crystal & symmetry & case & theory & ionization energy [eV] & lab value \\
\hline
(010) beta′-MoO$_3$ surface & - & 2 O termination above Mo$_2$O$_3$, from the bulk band edges & DFT-HSE06 & 8.73 & MoO3 (Pnma): ionisation energy 9.5 eV \\
(11$\bar{1}$) LuCu$_2$O$_4$ surface & C2/c & O termination above O and 3 Cu, from the bulk band edges & DFT-HSE06 & 8.40 & - \\